Simulation summary

formula	method	remark	reaction energy with each species adsorbed separately [eV]
CH2CHC* → CHCHC* + H* on the Si-terminated (10-11) surface of hexagonal MoSi2	r2SCAN+rVV10//rev-vdW-DF2	not checked against measurements	-0.36
elementary step Al(CH3)ClI* + * → AlClI* + CH3* on Al-terminated Al3Ta(110)	r2SCAN+rVV10//rev-vdW-DF2	this method puts whole depositions too far uphill	0.66